SrHf(PO₄)₂ (C2/c) by r2SCAN → electrons per atom (filled shells, Hf 5d) 1.7, band centre from the valence band top (filled shells, Hf 5d) -3.96 eV, electrons per atom (filled shells, P 3p) 1.0, band centre from the valence band top (filled shells, P 3p) -4.77 eV, electrons per atom (filled shells, O 2p) 5.0, band centre from the valence band top (filled shells, O 2p) -2.50 eV
ScMg₂Au₄Al (R3̄m) by r2SCAN → electrons per atom (filled shells, Sc 3d) 2.0, band centre from the Fermi level (filled shells, Sc 3d) -2.53 eV, electrons per atom (filled shells, Au 5d) 9.7, band centre from the Fermi level (filled shells, Au 5d) -5.29 eV, electrons per atom (filled shells, Al 3p) 2.8, band centre from the Fermi level (filled shells, Al 3p) -4.08 eV